First-principles data

According to r2SCAN, the (210) surface of cubic Laves phase LaAl2 (Fd-3m) has a surface energy of 1.2 J/m2.

At the r2SCAN level, a (11-22) slab of quartz-type boron phosphate (P3$_1$21) (remark: perhaps lowered by a distortion) shows a surface energy of 1.1 J/m2.